Simulation summary

* TiN(100) (clean surface), MoCl5 adsorbed on a full inhibitor layer of octylphosphonic acid (bound by OctPO3H2 → PC8H18O3* + ½ H2; 5.0 per nm²), less one molecule per cell,, supercell area of 1.78 nm²: rev-vdW-DF2//r2SCAN+rVV10 (remark: not checked against measurements; the adsorbed precursor is ionized, so this holds only at about one per cell) molecular E_ads, negative for exothermic adsorption -1.25 eV
* amorphous HfO₂ with 6.7 OH/nm², GaCl3 adsorbed on a full inhibitor layer of aniline (bound by aniline + OH* → C6H6N* + H2O; 4.2 per nm²), less one molecule per cell,, supercell area of 1.19 nm²: HSE06-D3(BJ)//r2SCAN+rVV10 (remark: not checked against measurements; one patch of a glass that a learned potential made) molecular E_ads, negative for exothermic adsorption -1.22 eV